r²SCAN gives monoclinic YMg2Ga4 (space group C2/c, monoclinic) a calculated bandgap of 0.0 eV.
r²SCAN gives tetragonal Ag16Ga7AlB8S32 (102) (space group I-4, tetragonal) a surface energy σ of 0.4 J/m2.
r2SCAN+rVV10 predicts that tetragonal Sc5Te4 (120) (space group I4/m, tetragonal) has a surface energy σ of 0.6 J/m2.
r2SCAN, from the Fermi surface gives Co2Ge (space group Pnma) a mean plasma energy ħω_p of 3.26 eV.
HSE gives Cs4SrH6 (space group R-3c) a calculated minimum direct band gap of 3.98 eV, a mass density of 3.28 g/cc and an energy relative to competing phases of 28 meV atom⁻¹.
r2SCAN+rVV10 predicts that monoclinic Na3AlSe3 (space group P21/c, monoclinic) has a net spin moment of 0.0 Bohr magnetons per atom.
r2SCAN, against HSE06's band edges predicts that a W substitutional on Cu (WCu) in orthorhombic Cu2GeTeS2 (space group Imm2, orthorhombic) has a depth of the donor charge transition level from the CBM of 0.44 eV, an acceptor charge transition level referenced to the VBM of 0.56 eV, a deepest defect transition level, from the nearer of the VBM and CBM of 0.44 eV, a defect-related photoluminescence (PL) peak energy of 0.00 eV and a classical carrier capture barrier ΔE_b of 0.00 eV.
r2SCAN+U gives the (10-1) surface of Ti4VO8 (space group P1) (remark: with the H2O split) an E_ads (H2O, metal/metalloid ion site) of -2.21 eV and an adsorption energy difference (CO minus H2O) at a metal or metalloid cation site of 0.92 eV.
GGA-PBEsol gives orthorhombic Sc4HfN5 (010) (space group Immm, orthorhombic) a surface energy σ of 1.4 J/m2.
HSE gives hexagonal MoN2 (space group P-6m2, hexagonal) a calculated minimum direct band gap of 1.76 eV.
r2SCAN+rVV10 with the RPA's correction predicts that a neutral missing Cd atom (VCd) in chalcopyrite CdSiAs2 has a RPA-corrected cadmium vacancy formation energy of 2.33 eV.
the study of adsorption in HSE06 (starting from r2SCAN's structures) gives the (104) surface of Ni5Be3 (space group P4/mmm) an E_ads(H) from HSE06 of -0.86 eV.
GGA-PBEsol predicts that quadruple perovskite CaCu3Ru4O12 (211) has a surface energy σ of 1.4 J/m2.
r²SCAN predicts that hexagonal Y5Si3 (space group P63/mcm, hexagonal) has a contribution of {0001} to the surface area of the equilibrium crystal shape (ECS) of 0.8 %.
r²SCAN gives the (010) surface of ZrSi2 (space group Cmcm) a work function φ of 4.2 eV. Experimentally, ZrSi2 (Cmcm) has a work function of 3.9 eV (approximate mid-value of reported values).
band alignment (HSE06, as a correction to r2SCAN+rVV10) predicts that rhombohedral K2PbCr2O8 (11-20) (space group R-3m, rhombohedral) (against: GaAs) (remark: the crystal distorts in a learned potential) has a ΔE_c relative to GaAs (HSE06) of -0.53 eV, a HSE06 valence band offset (hole barrier) from GaAs of 2.71 eV and a lowest carrier injection barrier from GaAs calculated with the HSE06 hybrid functional of -0.53 eV.